DFT results

crystal	space group	system	functional	remark	result	expt.
Zn4Eu2SiGe3	Amm2	-	BLYP+U+SOC	doubtful: it includes the strain energy of another functional's geometry	energy of mixing from EuZn2Si2 and EuZn2Ge2 in the I4/mmm structure 1.765 meV/atom	-
ordered Sr0.5Ca0.5Bi3	P4/mmm	-	r2SCAN	doubtful	density of states within about 0.4 eV of the Fermi level 0.529 states/eV per atom	-
copper indium disulfide	R3m	(11-20) facet, 5.8 Å slab	N12-SX	-	electron affinity 4.08 eV	CuInS2 (chalcopyrite, I-42d): electron affinity = 4.04 eV
Mg6FePd5In2	C2/m	middle pair	r2SCAN	-	lattice constant a 15.50 Å; lattice constant b 8.939 Å; lattice constant c 8.929 Å; shortest distance between the two Fe atoms 4.476 Å	-
Al8Mn4Ca	Immm	neutral aluminum monovacancy (14-fold site), 26 atoms/cell	PBEsol+DMFT	-	largest lasting moment of a d shell in the paramagnet 1.754 μB; largest instantaneous moment of a d shell 2.526 μB	-
ordered Mg0.5Zn0.5S	Pnma	(001) facet, 20.6 Å slab	PBEsol+D3(BJ)	doubtful: it includes the strain energy of another functional's geometry	surface energy 0.87 J/m2	-
Pd12Zr3Mg	P4/mmm	neutral zirconium monovacancy (site 1 of 2), 32-atom supercell, elemental reference states	r2SCAN-L	doubtful: it includes the strain energy of another functional's geometry	formation energy 4.19 eV	-
Pd5Zn4Al	P4/mmm	(110) surface, 6.6 Å film	BEEF-vdW	doubtful: it includes the strain energy of another functional's geometry	surface energy 1.11 J/m2	-
Ir3V	Pm-3m	cadmium dopant on a vanadium site, 1/8 substitution	PET-OMAD-S (machine-learned potential)	-	substitution energy 2.42 eV	-
WCo6Mn6Ge5	P-62m	well-separated dopants	r2SCAN	doubtful: it includes the strain energy of another functional's geometry	interaction energy of the pair (negative for attraction) -0.293 eV	-
ordered Sn0.5Si0.1Ge0.4	Cm	-	SevenNet-0 (machine-learned potential)	-	volume 29.4 Å³/atom	-
Ca2Pd2In3	C2/m	(100) surface, 9.5 Å film	r2SCAN+D3(BJ)-ATM	-	work function 3.40 eV	-
Hf4SiP	P4/mcc	(101) surface, 10.1 Å film	r2SCAN	-	mean distance to the nearest neighbour 2.666 Å; distance between the film's outermost nuclei 8.608 Å; shortest distance between two atoms 2.551 Å	-
strontium metavanadate	C2/m	(110) facet, 6.7 Å slab	SCAN+rVV10	doubtful: the cells may differ in a second way, such as a distortion that only some of them made, so their differences needn't come from the stated change	ionization energy 7.04 eV	-
SnSe5	C2/m	sheet, 4-layer	r2SCAN	-	electron affinity 5.26 eV	-
RuBiF6	R-3	-	r2SCAN	-	lattice constant a 5.306 Å; lattice constant c 14.88 Å	-
Ag3AuY2	P4mm	(110) facet, 7.8 Å slab	SOGGA	-	work function 3.59 eV	-
Zn3CoF8	C2/m	-	LDA	doubtful: it includes the strain energy of another functional's geometry	formation energy -2.28 eV/atom	-
ScRbTe2	P63/mmc	-	r2SCAN	-	lattice constant a 4.328 Å; lattice constant c 16.91 Å	-
CuNi3O4	Fmmm	-	LDA	doubtful: it includes the strain energy of another functional's geometry	formation energy -1.02 eV/atom	-
InAgKCl6	C2	(100) facet, 13.8 Å slab	TM	-	electron affinity 6.47 eV	-
ZnAgMn	P4/nmm	(110) facet, 3.9 Å slab	HSE06	doubtful: it includes the strain energy of another functional's geometry	surface energy 1.48 J/m2	-
Fe3RuTa2	P63/mmc	-	HSE06	-	calculated band gap 0.00 eV	-
L12 trinickel silicide	-	lead dopant on a silicon site, 1/8 substitution	rev-vdW-DF2	-	density of states within about 0.4 eV of the Fermi level 0.671 states/eV per atom	-
CaGeTe2	Pm	gallium dopant on a germanium site, 1/8 substitution	r2SCAN+SOC	-	calculated widest gap near the Fermi level 0.584 eV; calculated gap between filled and empty levels 0.000 eV	-
Ga4PAsSb2	I-4	-	GW (G₀W₀@r2SCAN)	-	calculated widest gap near the Fermi level 1.313 eV; calculated gap between filled and empty levels 1.313 eV	-
Cd3S2O	Cc	-	PBEsol	-	formation energy -0.74 eV/atom	-
MgCa5	P-6m2	(11-20) facet, 3.8 Å slab	PBEsol	-	work function 2.80 eV	-
Fe4RuZr5	P4/mmm	-	MACE-MPA-0 (machine-learned potential)	-	elastic constant C44 40.42 GPa; Poisson's ratio (Hill average) 0.320; longitudinal speed of sound in a polycrystal 5.200 km/s; transverse speed of sound in a polycrystal 2.676 km/s; elastic Debye temperature 351.7 K	-
Zn2Sc	P-62m	neutral scandium monovacancy, 27 atoms/cell	PBEsol	-	density of states within about 0.4 eV of the Fermi level 0.633 states/eV per atom	-
SnSi3C2Ge2	Pm	neutral silicon monovacancy (site 3 of 6), 32 atoms/cell	PBEsol	-	density of states within about 0.4 eV of the Fermi level 0.197 states/eV per atom	-
W2Ca2N5	C2/m	(001) facet, 17.1 Å slab	HSE06	-	calculated band gap 0.00 eV	-